Task: estimate the r²SCAN result for the (101̄2) surface of PbCu₂SiS₄ [P3₂21, #154].
Answer: specific surface energy 0.4 J m⁻²

Q: What does r²SCAN give for the tetragonal SnZnNa<sub>2</sub>S<sub>4</sub> (100) surface?
A: The specific surface energy is 0.4 J m⁻².

Q: What does r2SCAN+rVV10 give for the AlAgGeSe<sub>4</sub> (121) surface [I-4] (remark: may be polar)?
A: The specific surface energy is 0.7 J m⁻².

Q: What does r²SCAN give for the (211) surface of Mn3CoSi [P213]?
A: The specific surface energy is 2.0 J m⁻².

Task: estimate the r²SCAN result for the Al<sub>10</sub>CdO<sub>16</sub> (0001) surface [R3m].
Answer: specific surface energy 1.2 J m⁻²

Task: estimate the r²SCAN result for the In<sub>4</sub>SrLi (013) surface [Immm].
Answer: specific surface energy 0.7 J m⁻²

Q: What does r²SCAN give for the cubic potassium tantalate (100) surface (remark: may be polar)?
A: The specific surface energy is 1.6 J m⁻².

Q: What does r2SCAN+U give for a (21-31)-oriented surface of Mn<sub>3</sub>TeO<sub>6</sub> (manganese orthotellurate) [R-3]?
A: The specific surface energy is 0.9 J m⁻².

Q: What does r²SCAN give for the Pt<sub>2</sub>La<sub>2</sub>O<sub>7</sub> (110) surface [Fd-3m] (remark: may be polar)?
A: The specific surface energy is 1.4 J m⁻².

Task: estimate the r²SCAN result for the (001) surface of Ti3Mn2Cd [P4/mmm] (no spin).
Answer: specific surface energy 1.2 J m⁻²

Task: estimate the r2SCAN+rVV10 result for the (301) surface of Ta8Os [I4/mmm].
Answer: specific surface energy 3.0 J m⁻²

Q: What does r²SCAN give for the CuAu-I-type GaSb<sub>0.5</sub>As<sub>0.5</sub> (113) surface?
A: The specific surface energy is 0.7 J m⁻².

Task: estimate the r²SCAN result for the Ag<sub>5</sub>B<sub>3</sub> (103) surface [I4/mcm].
Answer: specific surface energy 0.4 J m⁻²

Q: What does r²SCAN give for the zinc-blende boron phosphide (110) surface?
A: The specific surface energy is 2.1 J m⁻².

Task: estimate the r²SCAN result for the (101) surface of Hf4CN [I41md].
Answer: specific surface energy 2.3 J m⁻²

Q: What does r²SCAN give for a (010)-oriented surface of SrAl<sub>2</sub>O<sub>4</sub> (strontium aluminate) [P2<sub>1</sub>/c]?
A: The specific surface energy is 1.5 J m⁻².

Q: What does r²SCAN give for the TaAuSr<sub>2</sub>O<sub>6</sub> (10-1) surface [P2<sub>1</sub>/m]?
A: The specific surface energy is 1.2 J m⁻².

Task: estimate the r2SCAN+rVV10 result for the (230) surface of Be2GeSiN4 [Pc] (remark: may be polar).
Answer: specific surface energy 2.7 J m⁻²

Q: What does r2SCAN+U give for the LiNbO3-type nickel titanate (11-26) surface (remark: may be polar)?
A: The specific surface energy is 1.6 J m⁻².

Task: estimate the r²SCAN result for the (101) surface of Sc6Ni2Cd [Immm] (no spin).
Answer: specific surface energy 1.4 J m⁻²

Q: What does r2SCAN+U give for the (0001) surface of Ni4Nb2O9 [P-3c1]?
A: The specific surface energy is 1.2 J m⁻².

Q: What does r²SCAN give for the GaRhLi<sub>2</sub> (110) surface [F-43m]?
A: The specific surface energy is 1.1 J m⁻².

Q: What does r2SCAN+rVV10 give for the (110) surface of defect chalcopyrite CdAl2S4 [I-4]?
A: The specific surface energy is 0.8 J m⁻².

Q: What does r2SCAN+rVV10 give for the (20-3) surface of Tl5Hg2Te5 [C2/m]?
A: The specific surface energy is 0.3 J m⁻².